Within r2SCAN-L, tetragonal C2NTi3 [#139] is found to have a volume of 9.9 Å³ per atom.
tetragonal Co2NbRu [#123] was studied in r2SCAN+rVV10, where its volume equals 12.7 Å³ per atom.
ZnCdGeSe4 [I-4] was studied in PET-MAD-S 1.6 (machine-learned potential), where its bulk modulus equals 35 GPa.
Within GFN1-xTB (tight binding), CuPt-ordered InAlP2 [R3m] (at 3 GPa) is found to have a volume of 22.9 Å³ per atom.